| Crystal | Space group | System | Method | Result | measured |
|---|---|---|---|---|---|
| TaNi | P2_1/m, No. 11 | - | DFT-r2SCAN | volume 14.1 Å³ per atom | - |
| YMnPb | P6_3/mmc, No. 194 | - | DFT-HSE06 | density of states within about 0.2 eV of the Fermi level 0.540 states/eV per atom; spin polarisation near the Fermi level -40.55 %; shear modulus (Hill average) 39.49 GPa; Young's modulus (Hill average) 96.74 GPa; elastic constant C11 109.2 GPa; elastic constant C12 39.29 GPa | - |
| SrLaAg2Si2 | P-3m1, No. 164 | - | DFT-PBEsol | energy of formation -0.49 eV per atom | - |
| Cs2Li4AsSb | Pmm2, No. 25 | - | DFT-r2SCAN | mean electron mass 0.27 electron masses | - |
| B4N2PAs | P3m1, No. 156 | - | r2SCAN+SOC | volume 9.2 Å³ per atom | - |
| Ta6V2CrCo3 | Immm | - | DFT-PBEsol | volume 14.3 Å³ per atom | - |
| zinc-blende aluminum nitride | - | under biaxial strain of +1% in the (001) plane | GW (G₀W₀@PBE) | calculated band gap 4.51 eV | unstrained AlN (zincblende, F-43m): band gap 5.34 eV |
| TaNb2Mo5 | I4/mmm, No. 139 | biaxially strained by -1.5% in the (001) plane, cell otherwise fixed | r2SCAN+SOC | density of states within about 0.2 eV of the Fermi level 0.504 states/eV per atom; energy relative to the unstrained cell 13.51 meV/atom; mean in-plane stress, positive in tension -9.097 GPa | - |